Calculated properties

| crystal | space group | case | functional | shortest C–Zn bond length, q = 0 [Å] | distance of the C atom from the lattice site, charge 0 [Å] | shortest C–Zn bond length, q = -1 [Å] | distance of the C atom from the lattice site, charge -1 [Å] | shortest C–Zn bond length, q = -2 [Å] | distance of the C atom from the lattice site, charge -2 [Å] |
|---|---|---|---|---|---|---|---|---|---|
| ordered ZnSe0.25S0.75 | P-43m, no. 215 | Se-site C, ordered alloy | DD-RSH-CAM | 2.11 | 0.02 | 2.01 | 0.02 | 1.95 | 0.01 |